Simulation summary

At the PBEsol level, YAg4Al (F-43m) (remark: doubtful: the average over energy may be far from the value at the Fermi level itself, and can even change the other way) shows a density of states within about 0.2 eV of the Fermi energy of 0.172 states/eV per atom.

At the r2SCAN level, P2Ta (Immm) shows a cell volume per atom of 16.1 Å^3/atom.

At the PBEsol level, Au5Ru (Cmmm) (remark: without LO-TO splitting) shows a highest phonon wavenumber at q = 0 (without LO–TO splitting) of 177 cm⁻¹.

According to PBEsol, ordered Si0.5Ge0.5 (P3m1) (+1.5% equibiaxial strain in (0001)) has a cell volume per atom of 22.0 Å^3/atom.

According to PET-MAD-S 1.6 (machine-learned potential), Cu3Sc2AlO6 (C2/m) has a polycrystalline shear modulus in the Voigt-Reuss-Hill approximation of 58.68 GPa, an isotropic Young's modulus in the Voigt–Reuss–Hill (VRH) scheme of 156.2 GPa, a frequency of the highest optical mode at Γ in the computed cell of 702.2 cm⁻¹, an E_mix (ref. CuAlO2 and CuScO2, both R-3m) of 33.42 meV/atom, an isotropic Poisson ratio (VRH) of 0.331 and a vL (polycrystal) of 6.996 km/s.

According to PET-OMat-S (machine-learned potential), HfTaSi (Ima2) (remark: without LO-TO splitting) has a highest phonon wavenumber at q = 0 (without LO–TO splitting) of 383 cm⁻¹.

At the HISS level, N2Zn2Zr (P-3m1) shows a computed energy gap of 0.00 eV.

According to rigid-ion Morse (force field), rock-salt BaO (Fm-3m) (sheared by +3% between the [001] and [110] axes) has a strain energy per atom of 1.001 meV/atom and a tangential stress of 0.514 GPa.

At the r2SCAN level, fcc Au (uniaxially strained by -3% along [001]) (remark: doubtful: the k-mesh, or the interpolation on it, may be too coarse) shows a phonon-induced electrical resistivity parallel to the basal plane at 300 K of 2.886 μΩ·cm, a c-axis electron-phonon resistivity at 300 K of 2.834 μΩ·cm, an e-ph coupling constant of 0.212 and an electron MFP at 300 K of 30.78 nm. Experimentally, unstrained Au (Fm-3m) has an electron–phonon coupling constant of 0.13 (femtosecond pump-probe reflectivity). Experimentally, unstrained Au (fcc, Fm-3m) has a resistivity of 2.3 μΩ cm (293 K) and a resistivity of 2.2 μΩ cm (300 K).

According to optB88-vdW, AgPd2Pt (P4/mmm) has a cell volume per atom of 16.1 Å^3/atom.

According to PBEsol, Ag3Pd (I4/mmm) has a frequency of the lowest Γ-point optical mode (negative values denote imaginary frequencies) of 127.4 cm⁻¹.

According to r2SCAN-L, Hf3Se2 (I4/mmm) (+1% uniaxial strain along [110]) has a density of states within about 0.2 eV of the Fermi energy of 0.313 states/eV per atom.

According to HSE06, Al3AsGaSb3 (R3m) (uniaxially strained by -3% along [1-100]) has a computed energy gap of 0.77 eV.

At the LDA level, KNa2POS3 (Cm) shows a computed minimum direct energy gap of 3.072 eV.

At the PBEsol+D3 level, AlPSSe3 (P1) (remark: without LO-TO splitting) shows a highest phonon wavenumber at q = 0 (without LO–TO splitting) of 502 cm⁻¹.

At the PET-MAD-S 1.6 (machine-learned potential) level, HfRu3Sc2Si3 (Amm2) shows a polycrystalline shear modulus in the Voigt-Reuss-Hill approximation of 100.6 GPa, an isotropic Young's modulus in the Voigt–Reuss–Hill (VRH) scheme of 250.3 GPa, an isotropic Poisson ratio (VRH) of 0.244, a vL (polycrystal) of 6.152 km/s, a polycrystalline transverse sound velocity of 3.580 km/s and a ΘD (elastic) of 475.1 K.